hybrid DFT (HSE06) gives gold chromium sulfide (AuCr2S4) in No. 227 a computed bandgap energy of 0.0 eV.

hybrid DFT (HSE06) gives potassium sodium osmium oxide (K3NaOsO6) in No. 167 a computed bandgap energy of 2.6 eV.

hybrid DFT (HSE06) gives CoMn2V3(PO4)6 in No. 1 a computed bandgap energy of 1.4 eV.

DFT (r2SCAN) gives lithium manganese platinum oxide (Li2MnPtO6) in No. 5 a computed bandgap energy of 0.0 eV.

DFT (r2SCAN) predicts that La2GeB2O8 in No. 60 has a computed bandgap energy of 5.3 eV.

hybrid DFT (HSE06) predicts that Na2MgGeCl6 in No. 146 has a computed bandgap energy of 4.7 eV.

hybrid DFT (HSE06) predicts that potassium plutonium chloride (K2PuCl6) in No. 2 has a computed bandgap energy of 2.9 eV.

DFT (r2SCAN) predicts that La2Ni3Si5 in Ibam has a computed bandgap energy of 0.0 eV.

hybrid DFT (HSE06) gives strontium calcium telluride (Sr4CaTe5) in No. 139 a computed bandgap energy of 2.4 eV.

hybrid DFT (HSE06) gives Cs2NaScH6 in Fm-3m a computed bandgap energy of 4.2 eV.

hybrid DFT (HSE06) predicts that C20H20Cu5N6O14 in No. 2 has a computed bandgap energy of 3.9 eV.

hybrid DFT (HSE06) gives HfGeS in I4/mmm a computed bandgap energy of 0.0 eV.

hybrid DFT (HSE06) predicts that rubidium silver technetium chloride (RbAg2TcCl8) in No. 2 has a computed bandgap energy of 0.1 eV.

hybrid DFT (HSE06) gives rubidium gold iodide (Rb3Au2I) in No. 139 a computed bandgap energy of 3.2 eV.

hybrid DFT (HSE06) gives RbRhAs2O7 in No. 2 a computed bandgap energy of 3.3 eV.

hybrid DFT (HSE06) gives barium strontium chromium nitride (Ba2SrCrN4) in No. 59 a computed bandgap energy of 2.0 eV.